Calculated properties

Within MACE-MPA-0+D3(BJ) (machine-learned potential), V$_{Zr}^{0}$ in tetragonal zirconium oxide sulfide (space group P4/nmm) (24-atom simulation cell, with respect to the elemental phases) is found to have a formation enthalpy of 7.32 eV.
Within PET-OMat-S (machine-learned potential), a neutral Ag vacancy in AgCoAl (space group I4mm) (27-atom cell, from the pure elements) is found to have a formation enthalpy of 1.13 eV.
Within PBE+D3(BJ), V$_{Se}^{0}$ (site 3 of 3) in Pt$_{2}$SSe$_{3}$ (space group Pm) (24-atom simulation cell, with respect to the elemental phases) is found to have a formation enthalpy of 2.04 eV.
V$_{C}^{0}$ (2-fold site) in rhombohedral tetraboron carbide (30-atom supercell, C-rich conditions) was studied in PBE (remark: doubtful: it includes the strain energy of another functional's geometry), where its formation enthalpy equals 0.29 eV.
Ga$_{Cu}^{0}$ in Cu$_{2}$GaInO$_{4}$ (space group P$\bar{3}$m1) (32-atom simulation cell, with respect to the elemental phases) was studied in LDA (remark: doubtful: it includes the strain energy of another functional's geometry), where its formation enthalpy equals -0.34 eV.
A neutral Ge vacancy (site 3 of 15) in SnGe15 (space group P3m1) (48-atom cell, Sn-rich) was studied in AM05 (remark: doubtful: it includes the strain energy of another functional's geometry), where its formation enthalpy equals 2.15 eV.
Within PBE, Se$_{Mo}^{0}$ (site 2 of 2) in WMo$_{3}$Se$_{8}$ (space group P$\bar{6}$m2) (36-atom simulation cell, with respect to the elemental phases) (remark: doubtful: it includes the strain energy of another functional's geometry) is found to have a formation enthalpy of 5.20 eV.
V$_{Sb}^{0}$ in gallium(III) antimonide (32-atom supercell, Sb-rich conditions) was studied in PET-OMat-S (machine-learned potential), where its formation enthalpy equals 2.68 eV.